film of strontium selenide (100) on lanthanum vanadate (001) by r2SCAN+rVV10 -> interface separation energy 0.530 J m-2, shortest film–substrate distance 2.52 Å, interface dipole barrier -0.315 eV
film of lithium fluoride (100) on calcium peroxide (001) by r2SCAN+rVV10 -> interface separation energy 0.334 J m-2, shortest film–substrate distance 2.53 Å, interface dipole barrier -0.202 eV